According to B1WC, Fe substituting for Ga (site 5 of 6) in Ga6N4PAs in P3m1 (1 in 18) (remark: doubtful: the moment doesn't fit the electron count, so bands are partly filled on this k-mesh) has a total spin magnetic moment of the cell of 4.5 μB and a largest on-site spin moment of 3.780 μB.